Computed values

DFT-PBEsol gives AgAl (R-3m) (cell parameters taken from AlCu) a basal-plane ρλ of 7.718 10⁻¹⁶ Ω m² and a c-axis resistivity–mean free path product of 11.57 10⁻¹⁶ Ω m². DFT-PBEsol predicts that NbAlC2 (P-6m2) has a basal-plane ρλ of 21.70 10⁻¹⁶ Ω m² and a c-axis resistivity–mean free path product of 13.61 10⁻¹⁶ Ω m². PBE+D3(BJ) predicts that PdSeTe (P3m1) has a basal-plane ρλ of 11.85 10⁻¹⁶ Ω m² and a c-axis resistivity–mean free path product of 15.79 10⁻¹⁶ Ω m². DFT-PBEsol predicts that D022 TaPd3 (I4/mmm) has a basal-plane ρλ of 13.89 10⁻¹⁶ Ω m² and a c-axis resistivity–mean free path product of 17.29 10⁻¹⁶ Ω m². DFT-PBEsol predicts that Mo3Nb (R-3m) has a basal-plane ρλ of 8.190 10⁻¹⁶ Ω m² and a c-axis resistivity–mean free path product of 7.580 10⁻¹⁶ Ω m². DFT-PBEsol predicts that SnNbC2 (R3m) has a basal-plane ρλ of 22.99 10⁻¹⁶ Ω m² and a c-axis resistivity–mean free path product of 12.54 10⁻¹⁶ Ω m². DFT-PBEsol predicts that TiMoSi (P3m1) has a basal-plane ρλ of 12.87 10⁻¹⁶ Ω m² and a c-axis resistivity–mean free path product of 19.48 10⁻¹⁶ Ω m². PBE+D3(BJ) gives V2Se3Te (P3m1) a basal-plane ρλ of 15.13 10⁻¹⁶ Ω m². DFT-PBE predicts that Ga2Hf (P6/mmm) has a basal-plane ρλ of 20.06 10⁻¹⁶ Ω m² and a c-axis resistivity–mean free path product of 6.854 10⁻¹⁶ Ω m². DFT-PBEsol predicts that hcp titanium (P = 4 GPa) has a basal-plane ρλ of 12.10 10⁻¹⁶ Ω m² and a c-axis resistivity–mean free path product of 9.378 10⁻¹⁶ Ω m². DFT-PBEsol predicts that AlCu2Pt (R-3m) (cell parameters taken from NiCu2Al) has a basal-plane ρλ of 6.801 10⁻¹⁶ Ω m² and a c-axis resistivity–mean free path product of 16.77 10⁻¹⁶ Ω m². PBE+rVV10L predicts that FeMn (P4/mmm) (remark: doubtful) has a basal-plane ρλ of 4.263 10⁻¹⁶ Ω m² and a c-axis resistivity–mean free path product of 4.507 10⁻¹⁶ Ω m². DFT-PBEsol gives RuMo (P-6m2) a basal-plane ρλ of 5.351 10⁻¹⁶ Ω m² and a c-axis resistivity–mean free path product of 7.250 10⁻¹⁶ Ω m². DFT-PBEsol predicts that NiMnCo (P3m1) (remark: doubtful) has a basal-plane ρλ of 3.546 10⁻¹⁶ Ω m² and a c-axis resistivity–mean free path product of 6.601 10⁻¹⁶ Ω m². DFT-PBEsol gives Pt2CuIn (P4/mmm) a basal-plane ρλ of 18.65 10⁻¹⁶ Ω m² and a c-axis resistivity–mean free path product of 11.61 10⁻¹⁶ Ω m². DFT-PBEsol gives hcp Y (P63/mmc) a basal-plane ρλ of 13.87 10⁻¹⁶ Ω m² and a c-axis resistivity–mean free path product of 6.198 10⁻¹⁶ Ω m².